Calculated properties

URh5Zn2 in I4/mmm was studied in r²SCAN, where its mean interband ε2 from 800 to 2500 nm equals 48.
Within r²SCAN, Nb6InGa in R-3 is found to have a mean interband ε2 from 800 to 2500 nm of 50.
Within r²SCAN, BiPd2Se3 in P-3m1 is found to have a mean interband ε2 from 800 to 2500 nm of 40.
Within r²SCAN, SrRh4Ge6 in I-42m is found to have a mean interband ε2 from 800 to 2500 nm of 15.
Within r²SCAN, Sc3Ag2Zn in P4/mmm is found to have a mean interband ε2 from 800 to 2500 nm of 22.
Ca8Si11 in Imm2 was studied in r²SCAN, where its mean interband ε2 from 800 to 2500 nm equals 18.
Within r²SCAN, La3PdAg2 in Cmmm is found to have a mean interband ε2 from 800 to 2500 nm of 27.
Within r²SCAN, Sr2PbGe2 in Cmmm is found to have a mean interband ε2 from 800 to 2500 nm of 18.